Calculated properties

At the r2SCAN level, Ca₅AuIn₄ in P4/mmm, no. 123 shows a reflectance (λ = 450 nm) of 55 %, a reflectance (λ = 550 nm) of 57 %, a reflectance (λ = 633 nm) of 66 % and a reflectance (λ = 650 nm) of 67 %.

At the r2SCAN level, Hf₂AuSb₃ in P-4m2, no. 115 shows a reflectance (λ = 450 nm) of 41 %, a reflectance (λ = 550 nm) of 43 %, a reflectance (λ = 633 nm) of 55 % and a reflectance (λ = 650 nm) of 56 %.

At the r2SCAN level, Y₄CAsSe₂ in P2/m, no. 10 shows a reflectance (λ = 450 nm) of 28 %, a reflectance (λ = 550 nm) of 33 %, a reflectance (λ = 633 nm) of 30 % and a reflectance (λ = 650 nm) of 29 %.

According to r2SCAN, YRuAl₅ in P4/mmm, no. 123 has a reflectance (λ = 450 nm) of 46 %, a reflectance (λ = 550 nm) of 49 %, a reflectance (λ = 633 nm) of 52 % and a reflectance (λ = 650 nm) of 53 %.

According to r2SCAN, Mg₂AgAl₂ in C2/m, no. 12 has a reflectance (λ = 450 nm) of 80 %, a reflectance (λ = 550 nm) of 80 %, a reflectance (λ = 633 nm) of 79 % and a reflectance (λ = 650 nm) of 78 %.

At the r2SCAN level, CaAu₂Al₃ in C2/m, no. 12 shows a reflectance (λ = 450 nm) of 52 %, a reflectance (λ = 550 nm) of 56 %, a reflectance (λ = 633 nm) of 63 % and a reflectance (λ = 650 nm) of 65 %.

At the r2SCAN level, ZrWB₂ in Amm2, no. 38 shows a reflectance (λ = 450 nm) of 46 %, a reflectance (λ = 550 nm) of 53 %, a reflectance (λ = 633 nm) of 56 % and a reflectance (λ = 650 nm) of 57 %.

At the r2SCAN level, Pd6SiSb2 in P-62m shows a reflectance (λ = 450 nm) of 52 %, a reflectance (λ = 550 nm) of 61 %, a reflectance (λ = 633 nm) of 60 % and a reflectance (λ = 650 nm) of 59 %.

According to r2SCAN, Ba₅Si₆ in Cmmm, no. 65 has a reflectance (λ = 450 nm) of 39 %, a reflectance (λ = 550 nm) of 35 %, a reflectance (λ = 633 nm) of 36 % and a reflectance (λ = 650 nm) of 35 %.

According to r2SCAN, EuOs₂P₂ in I4/mmm, no. 139 has a reflectance (λ = 450 nm) of 39 %, a reflectance (λ = 550 nm) of 39 %, a reflectance (λ = 633 nm) of 39 % and a reflectance (λ = 650 nm) of 42 %.

At the r2SCAN level, La3Ni2Cu9 in Immm shows a reflectance (λ = 450 nm) of 51 %, a reflectance (λ = 550 nm) of 53 %, a reflectance (λ = 633 nm) of 59 % and a reflectance (λ = 650 nm) of 60 %.

At the r2SCAN level, CaLaNi₈C₂ in P6/mmm, no. 191 shows a reflectance (λ = 450 nm) of 53 %, a reflectance (λ = 550 nm) of 57 %, a reflectance (λ = 633 nm) of 55 % and a reflectance (λ = 650 nm) of 55 %.

At the r2SCAN level, V₈GaC₄ in C2/m, no. 12 shows a reflectance (λ = 450 nm) of 52 %, a reflectance (λ = 550 nm) of 53 %, a reflectance (λ = 633 nm) of 55 % and a reflectance (λ = 650 nm) of 56 %.

According to r2SCAN, BaPt2GeSb in P21/m has a reflectance (λ = 450 nm) of 35 %, a reflectance (λ = 550 nm) of 49 %, a reflectance (λ = 633 nm) of 60 % and a reflectance (λ = 650 nm) of 60 %.

According to r2SCAN, Sr₂Cu₃AgGa₄ in P-4m2, no. 115 has a reflectance (λ = 450 nm) of 66 %, a reflectance (λ = 550 nm) of 73 %, a reflectance (λ = 633 nm) of 77 % and a reflectance (λ = 650 nm) of 77 %.

At the r²SCAN+rVV10 level, Ca2Sc2Bi2As in I4/mmm shows a reflectance (λ = 450 nm) of 44 %, a reflectance (λ = 550 nm) of 38 %, a reflectance (λ = 633 nm) of 39 % and a reflectance (λ = 650 nm) of 40 %.